Simulation summary

Crystal	Space group	Method	G-modulus [GPa]	E [GPa]
CaSc2O4	Fd-3m	r2SCAN	52	139
orthorhombic BaMg2Bi2	Pnma, orthorhombic	r2SCAN	18	46
trigonal K2Ba6Pt3	P-3m1, trigonal	r2SCAN+rVV10	5	12
monoclinic Cs3NiO3	P2_1/c, monoclinic	r2SCAN+U	11	29
tetragonal MoFe2Si5	P-4n2, tetragonal	r2SCAN	124	299
tetragonal AgPb3	P4/mmm, tetragonal	r2SCAN+rVV10	13	35
rhombohedral Si3C2	R3m, rhombohedral	r2SCAN+rVV10	95	243
MgTiVO4	P4122	r2SCAN+U	63	167
tetragonal SrLa2Nb2WO12	I4_1/a, tetragonal	r2SCAN	34	93
NaAlO2	I-42d	r2SCAN	43	110
monoclinic CuCd2GaS4	Cm, monoclinic	r2SCAN	23	61
monoclinic Y5ZrN4F4	P2/m, monoclinic	r2SCAN+D4	80	197
MoOF4	I4	r2SCAN	9	22
orthorhombic K2NiP2	Cmcm, orthorhombic	r2SCAN+rVV10	17	43
monoclinic BaPdP2O7	C2/c, monoclinic	r2SCAN+rVV10	19	48
rock-salt TmSb	-	r2SCAN+rVV10	44.9	111